Calculated properties

orthorhombic tantalum iridium zinc antimonide Ta2Ir3ZnSb3 in Imm2 | HSE06 hybrid DFT | net moment 0.00 μB per atom
AgGaTeSe in Pna21 | r²SCAN+rVV10 | net moment 0.00 μB per atom
orthorhombic lithium strontium copper oxide LiSrCuO3 in Amm2 | r²SCAN+rVV10 | net moment 0.00 μB per atom
LiZnSi2P in R3m | r2SCAN meta-GGA | net moment 0.00 μB per atom
Ba2NI in P-3m1 | r²SCAN+rVV10 | net moment 0.00 μB per atom
cubic scandium ruthenium telluride ScRuTe in F-43m | r2SCAN meta-GGA | net moment 0.00 μB per atom
monoclinic sodium lead oxide Na2Pb2O3 in C2 | r2SCAN meta-GGA | net moment 0.00 μB per atom
Ni2PtIn3 in Cmmm | r2SCAN meta-GGA | net moment 0.00 μB per atom
antiperovskite InNd3N | r²SCAN+rVV10 (remark: 4f moments left out) | net moment 0.00 μB per atom
LiTiNiIn in F-43m | r2SCAN meta-GGA | net moment 0.00 μB per atom
trigonal indium aluminum molybdenum oxide InAlMoO6 in P321 | r²SCAN+U | net moment 0.00 μB per atom
hexagonal Na-Ba-Bi compound NaBaBi in P63/mmc | r²SCAN+rVV10 | net moment 0.00 μB per atom
tetragonal platinum thorium telluride PtThTe in I4/mmm | r2SCAN meta-GGA | net moment 0.00 μB per atom
tetragonal strontium chloride SrCl2 in P4/nmm | HSE06 hybrid DFT | net moment 0.00 μB per atom
trigonal Hg3OBF7 in P3 | r²SCAN+rVV10 | net moment 0.00 μB per atom
LiLaMgNiIn2 in Cmcm | DFT (PBE) | net moment 0.00 μB per atom
SrMg5Sb2As2 in P-3m1 | r²SCAN+rVV10 | net moment 0.00 μB per atom
tetragonal beryllium zinc phosphide BeZn2P2 in I-42d | HSE06 hybrid DFT | net moment 0.00 μB per atom
orthorhombic Hf-Ti-Mo compound HfTiMo in Cmcm | r2SCAN meta-GGA | net moment 0.00 μB per atom
CaCu4Al in Cmmm | BEEF-vdW | net moment 0.00 μB per atom
orthorhombic TiGeO4 in Cmmm | r2SCAN meta-GGA | net moment 0.00 μB per atom
trigonal bismuth iodide BiI3 in P-31m | r²SCAN+rVV10 | net moment 0.00 μB per atom
triclinic BaIBr2 in P-1 | r²SCAN+rVV10 | net moment 0.00 μB per atom
rhombohedral niobium molybdenum carbide Nb3MoC4 in R-3m | r2SCAN meta-GGA | net moment 0.00 μB per atom
orthorhombic rubidium mercury bromide RbHgBr3 in Pnma | r²SCAN+rVV10 | net moment 0.00 μB per atom
AuPO4 in C2/c | vdW-DF3-opt2 | net moment 0.00 μB per atom
tetragonal AuPH2 in P4222 | r²SCAN+rVV10 | net moment 0.00 μB per atom
orthorhombic antiperovskite Ca3SiO in Pnma | HSE06 hybrid DFT | net moment 0.00 μB per atom
K2TiH6 in R32 | r2SCAN meta-GGA | net moment 0.00 μB per atom
rhombohedral Na-Li-Bi compound Na2LiBi in R3m | r²SCAN+rVV10 | net moment 0.00 μB per atom
Fr2NaInI6 in Fm-3m | r²SCAN+rVV10 | net moment 0.00 μB per atom
LiAlWO5 in Cc | r2SCAN meta-GGA | net moment 0.00 μB per atom